First-principles data

formula & case & functional & electronic density of states near the Fermi level (within about 0.2 eV) [states/eV per atom] \\
\hline
PdCoO2 delafossite & (11-20) surface, 5.6 Å thin film & DFT (LDA) & 0.662 \\